Simulation summary

[MS-B86bl] InGa3As4 in Pm-3m: formation energy = 0.02 eV per atom
[DFT (PBEsol)] Eu2CN2Cl2 in C2/m, (100) surface, 9.4 Å film: surface energy = 0.75 J/m²
[vdW-DF-C09] MgPdGa in I4mm, neutral Pd-on-Ga antisite, 27-atom cell: density of states within about 0.4 eV of the Fermi level = 0.327 states/eV per atom
[r²SCAN+rVV10] Co3Ni5 in Cmmm, Pt substituting for Ni (site 3 of 3), 1 in 20: density of states within about 0.4 eV of the Fermi level = 0.906 states/eV per atom, spin polarisation near the Fermi level = -69.81 %, net spin moment of the cell = 37.04 μB, largest spin moment on one atom = 2.031 μB
[HSE06 hybrid DFT] BaInAgSSe2 in Cmcm: formation energy = -1.04 eV per atom
[r2SCAN meta-GGA] Hf2ZrCN2 in C2/m, point defect H_N, 1 in 10: lattice constant a = 5.615 Å, lattice constant b = 9.748 Å, lattice constant c = 3.244 Å, mean distance from the doped site to its 6 nearest neighbours = 2.368 Å, change in volume per atom = 0.133 %
[CAM-B3LYP] RbK2Nb3O9 in P3m1: calculated band gap = 7.14 eV
[r2SCAN meta-GGA] NaLiBe2Sb2 in P4mm: energy of mixing from NaBeSb and LiBeSb in the P4/nmm structure = 15.93 meV/atom